First-principles data

* α-B6O(01-12) on tetragonal HfO2(100): r2SCAN+rVV10 work of separation 2.86 J/m^2, closest atomic contact across the interface 1.44 Å, interface dipole potential step ΔV 1.62 eV
* tetragonal Sn(110) on orthorhombic Ir3Si4(100), lattice match 2: r2SCAN+rVV10 work of separation 2.26 J/m^2, closest atomic contact across the interface 2.73 Å, work function difference (Sn minus Ir3Si4) -0.232 eV
* monoclinic Ta6S(10-1) on fcc Cu(100), lattice match 2: r2SCAN+rVV10 work of separation 3.14 J/m^2, closest atomic contact across the interface 2.34 Å, work function difference (Ta6S minus Cu) -0.695 eV
* α-Ga(001) on bcc W(110), lattice match 3: r2SCAN+rVV10 work of separation 3.62 J/m^2, closest atomic contact across the interface 2.56 Å, work function difference (Ga minus W) -0.794 eV
* I4/m Ga2Te5(100) on P-1 Bi4O7(010): r2SCAN+rVV10 work of separation 0.378 J/m^2, closest atomic contact across the interface 3.00 Å, interface dipole potential step ΔV 1.06 eV
* I4/mmm Li2CN2(101) on F-43m GaAs(110): r2SCAN+rVV10 work of separation 0.325 J/m^2, closest atomic contact across the interface 2.03 Å, interface dipole potential step ΔV -1.36 eV
* cubic RuAl(111) on monoclinic YNbO4(22-1): r2SCAN+rVV10 (remark: this method failed a lab check: work of separation) work of separation 1.55 J/m^2
* Pm-3m BaSnO3(100) on R-3m LaCuO2(01-12): r2SCAN+rVV10 work of separation 1.34 J/m^2, closest atomic contact across the interface 2.07 Å, interface dipole potential step ΔV 0.456 eV
* rutile IrO2(100) on monoclinic Pd7Se2(001): r2SCAN+rVV10 work of separation 2.02 J/m^2, closest atomic contact across the interface 2.03 Å, work function difference (IrO2 minus Pd7Se2) 1.34 eV
* cubic YIr2(100) on hexagonal GaN(11-20): r2SCAN+rVV10 (remark: this method failed a lab check: work of separation) work of separation 2.58 J/m^2
* orthorhombic Ba2ZnAs2(010) on tetragonal CdZnTe2(100) [zincblende (110)]: r2SCAN+rVV10 work of separation 0.501 J/m^2, closest atomic contact across the interface 2.80 Å, interface dipole potential step ΔV -1.96 eV
* tetragonal Ta5Ge3(110) on fcc Au(111): r2SCAN+rVV10 work of separation 3.35 J/m^2, closest atomic contact across the interface 2.72 Å, work function difference (Ta5Ge3 minus Au) -1.15 eV